Calculated properties

Compound, Case, Theory, Remark, Result
"m-HfO2 (111) slab in vacuum (P21/c, 2 cation layers)", bare, HSE06 on r2SCAN+rVV10 geometries, not checked against measurements; the k-mesh can miss a band edge, ionisation energy (mean of both faces) 7.88 eV; electron affinity (mean of both faces) 2.19 eV; computed band gap (counting any surface states) 5.69 eV
"m-ZrO2 (-111) slab in vacuum (P21/c, 5 cation layers)", bare, r2SCAN+rVV10, not checked against measurements; the k-mesh can miss a band edge, ionisation energy (mean of both faces) 6.84 eV; electron affinity (mean of both faces) 2.92 eV; computed band gap (counting any surface states) 3.92 eV
"freestanding (010)-oriented Hf0.5Zr0.5O2 thin film 5 cation layers thick, cut from the ferroelectric orthorhombic Pca2_1 phase", "polar axis c, Hf and Zr in alternate planes, bare", one-shot HSE06 on r2SCAN+rVV10 orbitals and geometries, this method missed its lab check; the k-mesh can miss a band edge, "ionisation energy (from the bulk band edge, face with the higher vacuum level) 8.81 eV; ionisation energy (from the bulk band edge, face with the lower vacuum level) 8.50 eV"
I41/amd TiO2 (anatase) as a freestanding (101) slab 6 cation layers thick, bare, r2SCAN+rVV10, the same calculation in HSE06 missed its lab check; the k-mesh can miss a band edge, "ionisation energy (from the bulk band edge, mean of both faces) 7.74 eV"
a free-standing (100) film of 6 cation layers cut from θ (C2/m) Al2O3, "indexed on a 11.8 × 2.9 × 5.6 Å cell, 2×1 cell, with 2 HF taken up on each face per 33 Å² cell", one-shot HSE06 on r2SCAN+rVV10 orbitals and geometries, not checked against measurements; sensitive to the arrangement of H; the k-mesh can miss a band edge, ionisation energy (mean of both faces) 7.97 eV; electron affinity (mean of both faces) 1.47 eV; computed band gap (counting any surface states) 6.50 eV
free-standing (110) film of 3 cation layers cut from zinc blende (F-43m) ZnO, "indexed on a 4.5 × 4.5 × 4.5 Å cell, bare", HSE06 on r2SCAN+rVV10 geometries, this method missed its lab check; the k-mesh can miss a band edge, "ionisation energy (from the bulk band edge, mean of both faces) 6.71 eV"